Simulation summary

- Ta2Co [I4/mcm], -2% biaxial strain in the (110) plane: PET-OMAD-S (machine-learned potential) energy relative to the unstrained cell 8.972 meV/atom, mean in-plane stress, positive in tension -4.931 GPa
- BaSi₆N₈O [Imm2, No. 44], (001) in-plane biaxial strain of -1.2%: r²SCAN+rVV10+SOC energy relative to the unstrained cell 4.862 meV/atom, mean in-plane stress, positive in tension -5.541 GPa
- GeSi2 [I-4m2], +2.4% uniaxial strain along [001], other dimensions held: GFN1-xTB (tight binding) energy relative to the unstrained cell 4.750 meV/atom, uniaxial stress, positive in tension 2.732 GPa
- Cs2NaIrCl6 [Fm-3m], -0.8% uniaxial strain along [110]: PBEsol energy relative to the unstrained cell 0.170 meV/atom, uniaxial stress, positive in tension -0.257 GPa
- Mg4Cd2TeSe5 [P1], -1% uniaxial strain along [001]: r2SCAN energy relative to the unstrained cell 0.398 meV/atom, uniaxial stress, positive in tension -0.448 GPa
- Ga₂InScN₄ [R3̄m, No. 166], (0001) in-plane biaxial strain of +2.4%, no out-of-plane cell relaxation: PBEsol energy relative to the unstrained cell 18.77 meV/atom, mean in-plane stress, positive in tension 11.32 GPa
- wolframite-type gallium tantalate, +1% [100] uniaxial strain, lateral dimensions fixed: MACE-MPA-0 (machine-learned potential) energy relative to the unstrained cell 1.017 meV/atom, uniaxial stress, positive in tension 2.937 GPa
- rutile germanium dioxide [P4₂/mnm, No. 136], applied [001]–[100] shear of +1.8%: SOGGA energy relative to the unstrained cell 1.365 meV/atom, shear stress 2.584 GPa
- MgZnO2 [P3m1], +1.5% uniaxial strain along [0001]: rigid-ion Morse (force field) energy relative to the unstrained cell 0.628 meV/atom, uniaxial stress, positive in tension 1.206 GPa
- BiOsBa₂O₆ [R3̄, No. 148], -1.5% uniaxial strain parallel to [11̄00]: B3LYP (remark: not the ground state; doubtful: the cells may differ in a second way, such as a distortion that only some of them made, so their differences needn't come from the stated change) energy relative to the unstrained cell 0.069 meV/atom, uniaxial stress, positive in tension -0.398 GPa
- tetragonal perovskite lead titanate, (110) in-plane biaxial strain of +4.5%, no out-of-plane cell relaxation: r2SCAN energy relative to the unstrained cell 31.11 meV/atom, mean in-plane stress, positive in tension 8.003 GPa
- D022 Pd₃V [I4/mmm, No. 139], (001) in-plane biaxial strain of +1%: MEAM (force field) energy relative to the unstrained cell 1.066 meV/atom, mean in-plane stress, positive in tension 1.196 GPa